According to r2SCAN, ordered Mg₀.₂₅Cd₀.₂₅Zn₀.₅S (I-42m) (+1.5% uniaxial strain along [110], other dimensions held) has a calculated smallest direct gap of 2.523 eV. At the AM05 level, ordered Cs₀.₅Rb₀.₅LiSe (P4mm) shows a calculated smallest direct gap of 2.423 eV. At the DD-PBE0 level, rock-salt SrO shows a calculated smallest direct gap of 5.677 eV. In the lab, it shows a smallest direct gap of 5.79 eV (NaCl type, single crystal, 2 K, direct gap at X point). According to PBE0, Mg₂GeSe₄ (Fd-3m) (at 3 GPa) has a calculated smallest direct gap of 0.980 eV. In experiments on Mg2GeSe4 (orthorhombic, Pnma) at ambient pressure, the band gap is 2.02 eV (single crystal). According to evGW0@r2SCAN, BSb (P42/mnm) has a calculated smallest direct gap of 1.310 eV. According to PBEsol, GeSi2 (I-4m2) (+2.4% uniaxial strain along [001]) has a calculated smallest direct gap of 0.606 eV. At the HSE06 level, InAl₂NAs₂ (I-4m2) (+2% biaxial strain in the (001) plane) shows a calculated smallest direct gap of 0.601 eV. According to HSE06+D3, AsCl₂Br (P1) (at 2 GPa) has a calculated smallest direct gap of 3.113 eV. According to HSE06, LuBiV₂O₈ (I-4) has a calculated smallest direct gap of 3.840 eV, a shear modulus (Hill average) of 58.93 GPa, a Young's modulus (Hill average) of 156.3 GPa, an elastic constant C11 of 245.0 GPa, an elastic constant C12 of 127.2 GPa and an elastic constant C13 of 103.5 GPa. At the HSE12 level, AlB2N3 (I-4m2) (+1.5% biaxial strain in the (110) plane) shows a calculated smallest direct gap of 5.437 eV. According to HSE06, BeCuAgGeS4 (I-4) has a calculated smallest direct gap of 1.711 eV. According to LDA, Sn₃S₄Se₂ (P3m1) has a calculated smallest direct gap of 1.082 eV.